[DFT (r2SCAN)] cubic zinc-blende GaN with Zr substituted on 12.5% of the cation sites and 4.17% of the cation sites left vacant for charge compensation, fully relaxed Ga40Zr6N48 supercell, one special quasi-random structure (remark: not checked against measurements): a-axis lattice parameter = 4.547 Å
[optB88-vdW on rev-vdW-DF2 geometries] silanol-terminated (101) alpha-cristobalite SiO2 with 4.9 Q³ Si-OH sites per nm², ordered monolayer of the aminosilane C10H16F9NSi (O-H* + R-SiMe2(NMe2) → O-SiMe2R* + HNMe2, R = 1H,1H,2H,2H-perfluorohexyl), areal density 2.45 nm⁻², 2-molecule supercell (remark: not checked against measurements): reaction energy per molecule relative to the uncoated surface and gas-phase molecules (negative = favorable) = -1.48 eV